{"formula": "glassy AlBSiOx (Al:B:Si = 56:33:11)", "xc": "r2SCAN with HSE06's shift", "remark": "a learned potential made the glass", "calculated E_g (Tauc) [eV]": 6.447, "refractive index at 633 nm": 1.591}
{"formula": "glassy Si-Y-Al-O-N (cation ratio Si:Y:Al = 81:14:5, N/(N+O) = 0.56)", "xc": "r2SCAN with HSE06's shift", "remark": "a learned potential made the glass", "calculated E_g (Tauc) [eV]": 4.653, "refractive index at 633 nm": 1.880}
{"formula": "glassy SiAlSrOx (Si:Al:Sr = 62:32:6)", "xc": "r2SCAN with HSE06's shift", "remark": "a learned potential made the glass", "calculated E_g (Tauc) [eV]": 6.569, "refractive index at 633 nm": 1.518}
{"formula": "glassy AlSiOx (Al:Si = 59:41)", "xc": "r2SCAN with HSE06's shift", "remark": "a learned potential made the glass", "calculated E_g (Tauc) [eV]": 6.141, "refractive index at 633 nm": 1.576}
{"formula": "glassy In-W-O (cation ratio In:W = 91:9)", "xc": "r2SCAN with HSE06's shift", "remark": "a learned potential made the glass", "calculated E_g (Tauc) [eV]": 2.617, "refractive index at 633 nm": 2.139}
{"formula": "glassy Al-Zr-Hf-O-N (cation ratio Al:Zr:Hf = 55:28:17, N/(N+O) = 0.37)", "xc": "r2SCAN with HSE06's shift", "remark": "a learned potential made the glass", "calculated E_g (Tauc) [eV]": 3.736, "refractive index at 633 nm": 2.155}
{"formula": "amorphous Si71Ba29 oxynitride with 45% N", "xc": "r2SCAN with HSE06's shift", "remark": "a learned potential made the glass", "calculated E_g (Tauc) [eV]": 4.653, "refractive index at 633 nm": 1.800}
{"formula": "glassy Ge–As–Te–Se (41 at.% Ge, 21 at.% As, 22 at.% Te and 16 at.% Se)", "xc": "r2SCAN with HSE06's shift", "remark": "a learned potential made the glass; this method failed a lab check: Tauc gap, between like materials", "calculated E_g (Tauc) [eV]": 0.563}
{"formula": "glassy AlHfZrOx (Al:Hf:Zr = 61:30:9)", "xc": "r2SCAN with HSE06's shift", "remark": "a learned potential made the glass", "calculated E_g (Tauc) [eV]": 5.597, "refractive index at 633 nm": 1.863}
{"formula": "amorphous Hf40Ta30Zr30 oxide", "xc": "r2SCAN with HSE06's shift", "remark": "a learned potential made the glass", "calculated E_g (Tauc) [eV]": 4.902, "refractive index at 633 nm": 2.129}
{"formula": "glassy Si-Ca-O-N (cation ratio Si:Ca = 61:39, N/(N+O) = 0.45)", "xc": "r2SCAN with HSE06's shift", "remark": "a learned potential made the glass", "calculated E_g (Tauc) [eV]": 5.122, "refractive index at 633 nm": 1.823}
{"formula": "glassy Hf-Lu-O-N (cation ratio Hf:Lu = 87:13, N/(N+O) = 0.31)", "xc": "r2SCAN with HSE06's shift", "remark": "a learned potential made the glass", "calculated E_g (Tauc) [eV]": 3.588, "refractive index at 633 nm": 2.314}